First-principles data

trigonal WAlN2 [P3m1] by GGA-PBE → unit cell dimension a 2.997 Å, cell length c 5.803 Å, density ρ 8.786 g cm⁻³, mean nearest-neighbor separation 1.908 Å, shortest Al–neighbor distance in the first coordination shell 1.851 Å, longest Al–neighbour distance in the first coordination sphere 1.885 Å